## L12 Rh<sub>3</sub>V, uniaxial strain ε = -0.75% along [111]
GGA-PBEsol results
density of states within about 0.2 eV of the Fermi energy: 0.581 states/eV per atom
average electron speed at the Fermi level: 4.933 10⁵ m/s
strain energy per atom: 1.235 meV atom⁻¹
tension-positive uniaxial stress: -4.021 GPa